formula; symmetry; expt.; functional; calculated E_g [eV]
C14H12Cl2OS; P1; -; r²SCAN+rVV10; 3.65
YAgSnS3 (yttrium silver tin sulfide); C2/m; -; DFT (r2SCAN); 1.14
CsGdNiO3 (cesium gadolinium nickel oxide); Cmcm; -; hybrid DFT (HSE06); 3.47
Ba2OSe; Cmc21; -; r²SCAN+rVV10; 2.30
Na3Hg2RhO6 (sodium mercury rhodium oxide); C2/m; -; DFT (r2SCAN); 0.06
BaAu2Zn3; C2/m; -; DFT (r2SCAN); 0.00
CaBi4Ti4O15; Cmc21; band gap 3.36 eV; hybrid DFT (HSE06); 3.95
LaScNpO6 (lanthanum scandium neptunium oxide); P-31c; -; DFT (r2SCAN); 2.15
KBeP3O9; P212121; -; hybrid DFT (HSE06); 7.58
Cs3KAg2Sb2 (cesium potassium silver antimonide); Pm; -; hybrid DFT (HSE06); 1.64
CaZnSnAs2; Cmc21; -; DFT (r2SCAN); 0.98
Sc6MnCo2 intermetallic; Immm; -; DFT (r2SCAN); 0.00
La2Se2S; Cmc21; -; hybrid DFT (HSE06); 1.54
Y6Ge2SiSe3; C2/m; -; hybrid DFT (HSE06); 0.00
C2H6Br2S; P21/c; -; hybrid DFT (HSE06); 3.52
C9H13NO10; P-1; -; hybrid DFT (HSE06); 4.87